Computed values

formula & space group & system & functional & remark & ΔE_f [eV] \\
\hline
Pb4SnS4Se & C2/m & neutral Sn interstitial, 30-atom cell, from the pure elements & HSE06 & doubtful: it includes the strain energy of another functional's geometry & 2.65 \\
Ag2CuAl2 & R3m & neutral copper vacancy defect, 35-atom supercell, referenced to the pure elements & r2SCAN+SOC & doubtful: it includes the strain energy of another functional's geometry & 0.76 \\